DFT results

## interstitial O in amorphous In-Ga-Zn oxide (In:Ga:Zn = 2:1:1), at a site where it rests at charge 0 as a peroxide ion, with O bonded to In at 2.25 Å, In at 2.34 Å, and O bonded to In at 2.23 Å, In at 2.29 Å, In at 2.30 Å, Fermi level at the conduction band minimum, against ½O2
HSE06 (relaxed in HSE06) results
remark: a learned potential made the glass; not checked against measurements, and a related check on crystals missed; one site in one model
formation energy (charge 0): 0.81 eV
formation energy (charge -2): -0.67 eV

## one added water molecule (whole or as two hydroxyls) in amorphous Ga-Zn oxide (Ga:Zn = 1:1), at a site beside a void where it rests at charge 0 as two hydroxyls, with O bonded to Zn at 1.96 Å, Zn at 2.02 Å, Zn at 2.14 Å, and O bonded to Zn at 1.95 Å, Zn at 1.99 Å, Zn at 2.35 Å, Fermi level at the conduction band minimum, against water vapour
HSE06 (relaxed in HSE06) results
remark: a learned potential made the glass; not checked against measurements, and a related check on crystals missed; without dispersion; one site in one model
formation energy (charge 0): -0.29 eV

## TiCp2 adsorbed on Si-terminated C54-TiSi2(111)
rev-vdW-DF2 results
remark: this method missed its lab check
formation energy (against Ti(s), CH4(g) and H2(g)): 9.20 eV

## Pt(PF3)2/PtSi(011), Si-terminated, axes b < a < c
r2SCAN+rVV10//rev-vdW-DF2 results
remark: the same calculation in rev-vdW-DF2 missed its lab check
formation energy (against Pt(s), HF(g), PH3(g) and H2(g)): -6.05 eV